TlAlO<sub>2</sub> in R32, rhombohedral; r2SCAN+rVV10; magnetic moment per atom: 0.00 μ_B/atom
scandium pyrosilicate in P2<sub>1</sub>/c, monoclinic; DFT (r2SCAN); magnetic moment per atom: 0.00 μ_B/atom
Ag<sub>2</sub>SiTe<sub>3</sub> in Cmc2<sub>1</sub>, orthorhombic; r2SCAN+rVV10; magnetic moment per atom: 0.00 μ_B/atom
RuInGa<sub>2</sub> in P2<sub>1</sub>/c, monoclinic; r2SCAN+rVV10; magnetic moment per atom: 0.00 μ_B/atom
RaAu2SiS4 in I222; DFT (r2SCAN); magnetic moment per atom: 0.00 μ_B/atom
Ga<sub>2</sub>As<sub>2</sub>H<sub>2</sub>ICl in P3m1, trigonal; HSEsol; magnetic moment per atom: 0.00 μ_B/atom
Au<sub>3</sub>SbS<sub>3</sub> in R3c, rhombohedral; DFT (r2SCAN); magnetic moment per atom: 0.00 μ_B/atom
PbSn<sub>3</sub>O<sub>8</sub> in P2/m, monoclinic; r2SCAN+rVV10; magnetic moment per atom: 0.00 μ_B/atom
ScHfIr<sub>4</sub>BeAl in P4/mmm, tetragonal; DFT (PBEsol); magnetic moment per atom: 0.00 μ_B/atom
NaC4 in Immm; DFT (r2SCAN); magnetic moment per atom: 0.00 μ_B/atom
MgZn<sub>4</sub>InGaO<sub>8</sub> in R3m, rhombohedral; DFT (r2SCAN); magnetic moment per atom: 0.00 μ_B/atom
Cd<sub>4</sub>AsPI<sub>2</sub> in Pc, monoclinic; r2SCAN+rVV10; magnetic moment per atom: 0.00 μ_B/atom
Ti3Nb3SbTe13 in R3m; r2SCAN+rVV10; magnetic moment per atom: 0.00 μ_B/atom
HfTe in R-3m, rhombohedral; r2SCAN+rVV10; magnetic moment per atom: 0.00 μ_B/atom
Mg<sub>2</sub>Ti<sub>3</sub>O<sub>8</sub> in C2/m, monoclinic; r2SCANh; magnetic moment per atom: 0.00 μ_B/atom
LaAsSe in Pnma, orthorhombic; r2SCAN+rVV10; magnetic moment per atom: 0.00 μ_B/atom
ordered GaSe<sub>0.75</sub>S<sub>0.25</sub> in P2/m, monoclinic; HSE06+D3; magnetic moment per atom: 0.00 μ_B/atom
MgPt<sub>2</sub>Be<sub>2</sub> in P4/mbm, tetragonal; DFT (r2SCAN); magnetic moment per atom: 0.00 μ_B/atom
fluorite-type platinum dialuminide in Fm-3m, cubic; DFT (r2SCAN); magnetic moment per atom: 0.00 μ_B/atom
Sb<sub>3</sub>O<sub>5</sub>F<sub>4</sub> in C2/c, monoclinic; r2SCAN+rVV10; magnetic moment per atom: 0.00 μ_B/atom
Ba2BiCdO6 in I4/m; DFT (r2SCAN); magnetic moment per atom: 0.00 μ_B/atom
copper(I) perrhenate in I-4, tetragonal; r2SCAN+U; magnetic moment per atom: 0.00 μ_B/atom
Ba<sub>3</sub>Al<sub>2</sub>Sb<sub>4</sub> in Pnma, orthorhombic; hybrid DFT (HSE06); magnetic moment per atom: 0.00 μ_B/atom
Sc<sub>2</sub>Mo<sub>7</sub>Ni in P4/mmm, tetragonal; DFT (r2SCAN); magnetic moment per atom: 0.00 μ_B/atom
hübnerite (manganese tungsten oxide); hybrid DFT (HSE06); magnetic moment per atom: 0.00 μ_B/atom
HfTaC<sub>2</sub> in P4/mmm, tetragonal; DFT (r2SCAN); magnetic moment per atom: 0.00 μ_B/atom
PtGeIrAsS<sub>2</sub> in Pca2<sub>1</sub>, orthorhombic; r2SCAN+rVV10; magnetic moment per atom: 0.00 μ_B/atom
HgCdI4 in I-4; DFT (LDA); magnetic moment per atom: 0.00 μ_B/atom
SrOs2Be2 in I4/mmm; DFT (r2SCAN); magnetic moment per atom: 0.00 μ_B/atom
LiHfPdIn in F-43m, cubic; DFT (r2SCAN); magnetic moment per atom: 0.00 μ_B/atom
Y<sub>3</sub>Al<sub>3</sub>Cr<sub>2</sub>O<sub>12</sub> in Ia-3d, cubic; DFT (r2SCAN) (remark: the magnetic order is undecided); magnetic moment per atom: 0.30 μ_B/atom
antimony orthophosphate in I4<sub>1</sub>/amd, tetragonal; DFT (r2SCAN); magnetic moment per atom: 0.00 μ_B/atom